Q: What does TASK give for an O vacancy with 2 N in place of 2 O beside it near the interface of amorphous HfO2 on monolayer WS2 (1.1 Å into the amorphous HfO2 from interface 1) (remark: one site in one model; a metastable level in HSE06; involves a charge at which two N have bonded as N2 or its anion; includes a wider rearrangement of the stack; the same calculation in HSE06 missed its lab check)?
A: The defect level (+2/+1) above the valence band edge of monolayer WS2 is 1.18 eV.